DFT results

When monoclinic Mg4Hg4SeSTe6 (No. 8) is calculated with r²SCAN-L (remark: doubtful: it includes the strain energy of another functional's geometry), the E_f is -0.58 eV/atom. When monoclinic Ba3LaO4 (No. 12) is calculated with LDA (remark: doubtful: it includes the strain energy of another functional's geometry), the E_f is -3.01 eV/atom. When orthorhombic Hg3STe2 (No. 36) is calculated with SG4 (remark: doubtful: it includes the strain energy of another functional's geometry), the E_f is -0.11 eV/atom. When rhombohedral MgSc2Hf (No. 166) is calculated with r²SCAN+SOC (remark: doubtful: it includes the strain energy of another functional's geometry), the E_f is 0.01 eV/atom. We ran LDA on hexagonal NbVIr6 (No. 187) (remark: doubtful: it includes the strain energy of another functional's geometry) and found that its E_f is -0.55 eV/atom. When orthorhombic Nb2Pd2Pt (No. 63) is calculated with SevenNet-0 (machine-learned potential), the E_f is -0.34 eV/atom. When monoclinic zirconium titanate (ZrTiO4) (No. 13) is calculated with r²SCAN, the E_f is -3.58 eV/atom. In experiments on ZrTiO4 (Pbcn), the formation enthalpy is -2024.1 kJ/mol, or -3.4964 eV/atom (298 K). We ran rVV10 on a freestanding sheet of rhombohedral Cu2TeBr6 (No. 148) (1 ML) and found that its E_f is -0.49 eV/atom. We ran GGA-PBEsol on monoclinic lutetium pyrogermanate (Lu2Ge2O7) (No. 12) and found that its E_f is -2.63 eV/atom. We ran vdW-DF3-opt1 on rhombohedral VZrCN (No. 166) (remark: doubtful: it includes the strain energy of another functional's geometry) and found that its E_f is -1.13 eV/atom. We ran HSE06 on monoclinic Cs2PtIClBr2 (No. 6) and found that its E_f is -1.39 eV/atom. We ran HSE06 on hexagonal AuInBi (No. 186) (remark: doubtful: it includes the strain energy of another functional's geometry) and found that its E_f is -0.07 eV/atom. We ran SevenNet-0 (machine-learned potential) on monoclinic Li8Pb3 (No. 12) and found that its E_f is -0.33 eV/atom. We ran LDA on tetragonal Mg4RhNi (No. 97) (remark: doubtful: it includes the strain energy of another functional's geometry) and found that its E_f is -0.27 eV/atom. When tetragonal Pd7InSb2 (No. 139) is calculated with GGA-PBEsol, the E_f is -0.44 eV/atom. We ran PET-OMat-S (machine-learned potential) on cubic Rh4Ni3PtGe4 (No. 215) and found that its E_f is -0.34 eV/atom. When monoclinic MgSn3O4 (No. 12) is calculated with rev-vdW-DF2 (remark: doubtful: it includes the strain energy of another functional's geometry), the E_f is -1.72 eV/atom. When rhombohedral RhPt2Zn (No. 166) is calculated with r²SCAN, the E_f is -0.24 eV/atom. When LaRhGa4Ge2 (P4/mmm) is calculated with rev-vdW-DF2 (remark: doubtful: it includes the strain energy of another functional's geometry), the E_f is -0.46 eV/atom. We ran r²SCAN+SOC on tetragonal CaLa2CBi (No. 123) and found that its E_f is -0.65 eV/atom. We ran r²SCAN on monoclinic Ba2SrAl2As4 (No. 12) and found that its E_f is -1.16 eV/atom. When tetragonal RaPo3 (No. 127) is calculated with r²SCAN, the E_f is -0.90 eV/atom. We ran r²SCAN+D3(BJ) on monoclinic HfSnS2Te2 (No. 10) and found that its E_f is -0.80 eV/atom. We ran vdW-DF2 on monoclinic AgZnCdGaTe4 (No. 6) and found that its E_f is -0.34 eV/atom.